DFT-r2SCAN run on LuO3Sc in Ibca finished: bulk modulus B = 171 GPa